Within DFT-r2SCAN, TiIrPtZn (I-4m2, #119) is found to have an electron-phonon resistivity at 300 K of 10.0 μΩ-cm. Within PBEsol+SOC, AlB2-type HfB₂ (P6/mmm, #191) is found to have an electron-phonon resistivity at 300 K of 5.3 μΩ-cm. In the lab, it shows a resistivity of 9.09 μΩ cm. Ag₅Al₃ (C2/m, #12) was studied in DFT-r2SCAN, where its electron-phonon resistivity at 300 K equals 7.5 μΩ-cm. Nb₄Co₄Si₇ (I4/mmm, #139) was studied in DFT-r2SCAN, where its electron-phonon resistivity at 300 K equals 65.0 μΩ-cm. Within DFT-r2SCAN, MgIn₃ (Pm-3m, #221) is found to have an electron-phonon resistivity at 300 K of 8.3 μΩ-cm. Y₄GaGe₃ (Pmm2, #25) was studied in DFT-r2SCAN, where its electron-phonon resistivity at 300 K equals 33.0 μΩ-cm. Fe₁₁Si₅ (Pm-3m, #221) was studied in DFT-PBEsol, where its electron-phonon resistivity at 300 K equals 54.0 μΩ-cm. Within DFT-r2SCAN, HfTiN₂ (P4/mmm, #123) is found to have an electron-phonon resistivity at 300 K of 24.0 μΩ-cm. Within PBEsol+SOC, ZrSb (P2₁3, #198) is found to have an electron-phonon resistivity at 300 K of 21.0 μΩ-cm. VWMo (I4mm) was studied in PBEsol+SOC, where its electron-phonon resistivity at 300 K equals 4.2 μΩ-cm. Ir₂ZnAl (P4/mmm, #123) was studied in PBEsol+SOC, where its electron-phonon resistivity at 300 K equals 4.4 μΩ-cm. La7Ni3 (P63mc) was studied in DFT-r2SCAN, where its electron-phonon resistivity at 300 K equals 380.0 μΩ-cm. TmNi₄In (F-43m, #216) was studied in DFT-r2SCAN, where its electron-phonon resistivity at 300 K equals 23.0 μΩ-cm. Within PBEsol+SOC, ThNi₂H₂ (P6/mmm, #191) is found to have an electron-phonon resistivity at 300 K of 17.0 μΩ-cm. Pd₂PtAg (Cmmm, #65) was studied in PBEsol+SOC, where its electron-phonon resistivity at 300 K equals 9.6 μΩ-cm. delta-Ni₂Al₃ was studied in DFT-r2SCAN, where its electron-phonon resistivity at 300 K equals 5.0 μΩ-cm.